Crystal; Space group; Case; Theory; Result
TeS2; R-3m; uniaxial strain ∥ [11-20]: +2.4%; PET-OMat-S+D3(BJ) (machine-learned potential); "elastic strain energy 2.790 meV per atom; uniaxial normal stress (compression negative) 1.504 GPa"
Ag3AsS4; I-42m; -; DFT-PBEsol; enthalpy of formation -0.08 eV atom⁻¹